DFT results

Task: estimate the r²SCAN+U+rVV10 shifted to the HSE06 gap result for monoclinic Mn5CaBr12 [C2/m, #12].
Answer: n(589 nm, E ⊥ ab) 1.93, index of refraction along a at a wavelength of 589 nm 1.98 and refractive index at 589 nm for light polarized along b 1.98

Q: What does r²SCAN shifted to the HSE06 gap give for Tl2ZrW3O12 [R-3m]?
A: The ordinary refractive index at 589 nm is 2.33 and the n (E ∥ c, λ = 589 nm) is 2.38.